Computed values

Formula; Space group; Theory; Result; expt.
V3Cu2 intermetallic; I4/mmm; r²SCAN; "D_calc 7.28 g/cm³; energy above the lowest-energy combination of other phases -1 meV per atom; energy of cohesion 4.36 eV per atom; N(E_F) 0.62 per eV per atom"; -
manganese zinc nitride (Mn7ZnN2); P4/mmm; optB86b-vdW; "D_calc 7.51 g/cm³; energy above the lowest-energy combination of other phases 21 meV per atom; N(E_F) 0.83 per eV per atom"; -
COTi2; R-3m; r²SCAN; "D_calc 5.14 g/cm³; energy above the lowest-energy combination of other phases -9 meV per atom; energy of cohesion 6.91 eV per atom; N(E_F) 0.41 per eV per atom"; -
B12C2Mg; Pm; r²SCAN; "D_calc 2.48 g/cm³; energy above the lowest-energy combination of other phases 21 meV per atom; energy of cohesion 6.25 eV per atom"; -
Ba3La2Nb2O15Ti2; P-3m1; r²SCAN; "D_calc 6.24 g/cm³; energy above the lowest-energy combination of other phases 28 meV per atom; energy of cohesion 6.66 eV per atom"; -
MgBe2Te3; Cc; r2SCAN+rVV10; "D_calc 4.57 g/cm³; energy above the lowest-energy combination of other phases 45 meV per atom; energy of cohesion 3.46 eV per atom"; -
W15Ru48Al intermetallic; Fmm2; r²SCAN; "D_calc 14.11 g/cm³; energy above the lowest-energy combination of other phases 21 meV per atom; energy of cohesion 6.70 eV per atom; N(E_F) 0.97 per eV per atom"; -
Pd4Au3Zn intermetallic; I4/mmm; r²SCAN; "D_calc 14.30 g/cm³; energy above the lowest-energy combination of other phases 24 meV per atom; energy of cohesion 3.75 eV per atom; N(E_F) 0.51 per eV per atom"; -
NdPdZn; P-62m; r²SCAN; "D_calc 8.39 g/cm³; energy above the lowest-energy combination of other phases 12 meV per atom; N(E_F) 0.63 per eV per atom"; -
YSBr; Pmmn; r2SCAN+rVV10; "D_calc 3.82 g/cm³; energy above the lowest-energy combination of other phases -9 meV per atom; energy of cohesion 5.27 eV per atom"; density 3.79 g/cm³ (FeOCl type, X-ray density)
TiMoB2; Amm2; r2SCAN+rVV10; "D_calc 6.73 g/cm³; energy above the lowest-energy combination of other phases -16 meV per atom; energy of cohesion 6.76 eV per atom; N(E_F) 0.17 per eV per atom"; -
rhodium platinum germanide (Rh16Pt7Ge); Cm; r²SCAN; "D_calc 15.04 g/cm³; energy above the lowest-energy combination of other phases 30 meV per atom; energy of cohesion 5.50 eV per atom; N(E_F) 1.39 per eV per atom"; -
niobium cobalt silicide (Nb4CoSi); P4/mcc; r²SCAN; "D_calc 7.97 g/cm³; energy above the lowest-energy combination of other phases 25 meV per atom; energy of cohesion 6.20 eV per atom; N(E_F) 0.87 per eV per atom"; -
As8In7IrS32; I-4; r2SCAN+rVV10; "D_calc 3.62 g/cm³; energy above the lowest-energy combination of other phases 134 meV per atom; energy of cohesion 3.36 eV per atom"; -
As32Be15GeSi16; I-4; r2SCANh; "D_calc 4.16 g/cm³; energy above the lowest-energy combination of other phases 39 meV per atom"; -
Pt6AlSn intermetallic; P4/mmm; r²SCAN; "D_calc 17.61 g/cm³; energy above the lowest-energy combination of other phases 1 meV per atom; energy of cohesion 5.68 eV per atom; N(E_F) 0.48 per eV per atom"; -
thallium tin telluride (TlSn2Te3); Immm; r²SCAN; "D_calc 7.00 g/cm³; energy above the lowest-energy combination of other phases 26 meV per atom; energy of cohesion 2.84 eV per atom; N(E_F) 0.49 per eV per atom"; -
Zr4Re3 intermetallic; P6/mmm; r²SCAN; "D_calc 11.44 g/cm³; energy above the lowest-energy combination of other phases 11 meV per atom; energy of cohesion 6.78 eV per atom; N(E_F) 0.74 per eV per atom"; -
gadolinium copper sulfide (GdCuS2); P21/c; r²SCAN; "D_calc 6.24 g/cm³; energy above the lowest-energy combination of other phases -24 meV per atom; energy of cohesion 5.05 eV per atom"; -
α-pentatantalum trisilicide; I4/mcm; r²SCAN; "D_calc 13.01 g/cm³; energy above the lowest-energy combination of other phases 53 meV per atom; energy of cohesion 7.34 eV per atom; N(E_F) 0.42 per eV per atom"; density 13.06 g/cm³ (given as specific gravity)
BaTh31 intermetallic; Pm-3m; r²SCAN; "D_calc 11.73 g/cm³; energy above the lowest-energy combination of other phases 47 meV per atom; energy of cohesion 5.76 eV per atom; N(E_F) 1.17 per eV per atom"; -
In5Sn6 intermetallic; C2/m; r2SCAN+rVV10; "D_calc 7.11 g/cm³; energy above the lowest-energy combination of other phases 67 meV per atom; energy of cohesion 3.03 eV per atom; N(E_F) 0.40 per eV per atom"; -
As2Ge3Te6; R-3m; r2SCAN+rVV10; "D_calc 6.32 g/cm³; energy above the lowest-energy combination of other phases 34 meV per atom; energy of cohesion 3.04 eV per atom"; density 6.29 g/cm³ (trigonal, X-ray density)
HfNi4As2; P42/mnm; r²SCAN; "D_calc 10.26 g/cm³; energy above the lowest-energy combination of other phases 12 meV per atom; energy of cohesion 4.89 eV per atom; N(E_F) 0.77 per eV per atom"; -